[r2SCAN on HSE06 geometries] AlN (aluminum nitride), yttrium–zinc complex (Y(Al)–Zn(Al)), charge 0, spin 1/2, about Cs symmetry, nucleus: N with 2 Al at 1.86 to 1.87 Å, 1 Zn at 2.07 Å and 1 Y at 2.17 Å, with the most spin: e²Qq/h (¹⁴N) = 4.32 MHz, net unpaired spin inside the atomic Voronoi polyhedron = 0.539 electrons